Within binary-encounter-Bethe (BEB) theory on G0W0 levels//ωB97X-D3(BJ), gaseous La(iPrCp) (name: (isopropylcyclopentadienyl)lanthanum) (remark: not checked against measurements; a ground state's spin is unsure; spin-contaminated) is found to have a peak value of the total electron ionisation cross-section Q$_{ion}$ of 29.9 Å² and an electron impact energy at maximum σ$_{ion}$ of 61 eV.